DFT results

With r2SCAN, we obtain for interstitial Li in Mg6Zn7 in R-3m (remark: with one Zn atom pushed out of its site) a voltage for one added Li atom of -0.99 V and a volume that one added Li atom takes up of 29.1 Å³.

Calculations on interstitial Li (Li_{i}) in Zr6O2N in Pnnm, no. 58 with r2SCAN (remark: with one O atom pushed out of its site) yield a voltage for one added Li atom of -2.43 V and a volume that one added Li atom takes up of 17.6 Å³.